HSE06 hybrid DFT predicts that inverse spinel dimagnesium titanate (Imma, #74) has a theoretical bandgap of 4.36 eV. r²SCAN+rVV10 predicts that PbTiO₄ (Pca2₁, #29) has a formation energy of -2.20 eV/atom. r2SCAN meta-GGA gives Ti2Pb (P63/mmc) a density ρ of 8.79 g cm⁻³, a decomposition energy (negative if stable) of 26 meV/atom, a cohesive energy of 4.18 eV/atom and a density of states at the Fermi energy of 0.11 per eV per atom. r²SCAN+rVV10 gives CdOI₂ (Pc, #7) a magnetization M of 0.00 μ_B/atom.